Computed values

Formula; Symmetry; Case; Functional; Remark; Formation energy [eV]
SrMgIrGe₂; I4̄m2; neutral germanium-on-iridium antisite defect (Ge_Ir), vs. pure elements, 25 atoms/cell; optB88-vdW; doubtful: it includes the strain energy of another functional's geometry; 0.35
Pd₈Zn₂As; Immm; neutral zinc vacancy (V_Zn), vs. pure elements, 33 atoms/cell; PET-MAD-S 1.6 (machine-learned potential); -; 2.62